At the MACE-MPA-0 (machine-learned potential) level, a neutral Tl-on-Ba antisite in Ba2TlNbO6 (R-3) (30-atom cell, from the pure elements) shows a defect formation energy of 5.0 eV.
At the r²SCAN level, the neutral S_Pb defect (site 1 of 7) in Pb7 S1 Se2 Te4 (P1) (pure-element reservoirs, 28-atom supercell) (remark: doubtful: it includes the strain energy of another functional's geometry) shows a defect formation energy of 2.1 eV.
At the r²SCAN+rVV10 level, a neutral In-on-Ni antisite in La2Pt3NiIn2 (P3m1) (32-atom cell, from the pure elements) (remark: doubtful) shows a defect formation energy of -0.1 eV.
At the MACE-MPA-0 (machine-learned potential) level, a neutral N vacancy (site 4 of 5) in Ga3Al3N5P (Cm) (36-atom cell, from the pure elements) shows a defect formation energy of 4.3 eV.
According to HSE, a neutral W-on-Mo antisite (site 2 of 2) in TaWMo2N4 (C2) (24-atom cell, from the pure elements) (remark: doubtful: it includes the strain energy of another functional's geometry) has a defect formation energy of 0.4 eV.
At the HSE level, the neutral Vac_Cd defect in Cd1 Se2 Te1 Zn2 (P3m1) (pure-element reservoirs, 24-atom supercell) (remark: doubtful: it includes the strain energy of another functional's geometry) shows a defect formation energy of 3.8 eV.
According to GGA-PBEsol, the neutral Vac_Cr defect in C1 Cr2 Ga1 (R-3m) (pure-element reservoirs, 28-atom supercell) has a defect formation energy of 1.7 eV.
According to BEEF-vdW, the neutral H_i defect in Au2 Ca1 Ge2 (I4/mmm) (pure-element reservoirs, 25-atom supercell) (remark: doubtful: it includes the strain energy of another functional's geometry) has a defect formation energy of 0.9 eV.
At the r²SCAN+rVV10 level, a neutral Te vacancy (site 5 of 6) in WMo3S2Te6 (Cm) (24-atom cell, from the pure elements) shows a defect formation energy of 3.0 eV.
At the r²SCAN level, the neutral Vac_Ni defect in Bi4 Hf1 Ni4 Zr2 (Fmm2) (pure-element reservoirs, 33-atom supercell) shows a defect formation energy of 1.1 eV.
According to r²SCAN, a neutral Fe-on-Co antisite (site 2 of 2) in Fe4CoPdNi2 (Pm) (48-atom cell, from the pure elements) has a defect formation energy of 0.5 eV.
According to BEEF-vdW, the neutral Vac_In defect in In4 Sn5 (I4/mmm) (In-rich limit, 27-atom supercell) (remark: doubtful: it includes the strain energy of another functional's geometry) has a defect formation energy of 0.2 eV.
At the HSE level, the neutral Si_Co defect in Co1 Ru1 Si2 Y2 (P-4m2) (pure-element reservoirs, 24-atom supercell) (remark: doubtful: it includes the strain energy of another functional's geometry) shows a defect formation energy of 1.2 eV.
At the BEEF-vdW level, the neutral Vac_Mg defect (site 2 of 3) in Ge3 Mg4 Sn1 Sr2 (P-4m2) (pure-element reservoirs, 30-atom supercell) (remark: doubtful: it includes the strain energy of another functional's geometry) shows a defect formation energy of 1.8 eV.
According to TPSS, the neutral Vac_K defect (19-fold site) in Ga3 K1 (F222) (K-rich limit, 24-atom supercell) (remark: doubtful: it includes the strain energy of another functional's geometry) has a defect formation energy of 0.8 eV.
According to GGA-PBEsol, the neutral Bi_i defect in Ba3 Bi2 Na3 Sb1 (P31m) (pure-element reservoirs, 27-atom supercell) has a defect formation energy of 1.5 eV.
At the HSE level, a neutral Ge-on-Sn antisite in SnGe5Si2 (Pm) (32-atom cell, from the pure elements) (remark: doubtful: it includes the strain energy of another functional's geometry) shows a defect formation energy of -0.4 eV.
According to GGA-PBEsol, the neutral C_Si defect (site 2 of 3) in C5 Nb1 Si3 W1 (P3m1) (pure-element reservoirs, 40-atom supercell) has a defect formation energy of 4.2 eV.
According to PET-OMAD-S (machine-learned potential), the neutral Vac_Al defect in Al2 Cu1 Pt1 Ru2 (Cmmm) (pure-element reservoirs, 24-atom supercell) has a defect formation energy of 4.0 eV.
At the HSE level, a neutral Al interstitial in Y3IrNi2Al3 (P31m) (27-atom cell, from the pure elements) (remark: doubtful: it includes the strain energy of another functional's geometry) shows a defect formation energy of 0.6 eV.
At the r²SCAN level, the neutral Vac_Y defect (6-fold site) in As3 Ge1 Te3 Y8 (R-3m) (pure-element reservoirs, 30-atom supercell) shows a defect formation energy of 2.7 eV.
At the r²SCAN level, the neutral Vac_Sr defect in Mg6 Sn2 Sr1 (P4/mmm) (pure-element reservoirs, 36-atom supercell) shows a defect formation energy of 2.9 eV.
At the HSE level, the neutral Vac_O defect (next to 2 Fe) in Ba2 Fe1 O6 Ta1 (P4/mmm) (pure-element reservoirs, 30-atom supercell) (remark: not the ground state; doubtful: it includes the strain energy of another functional's geometry) shows a defect formation energy of 4.0 eV.
At the optPBE-vdW level, the neutral Cu_i defect in Ge14 Si1 Sn1 (R3m) (pure-element reservoirs, 48-atom supercell) (remark: doubtful: it includes the strain energy of another functional's geometry) shows a defect formation energy of 1.9 eV.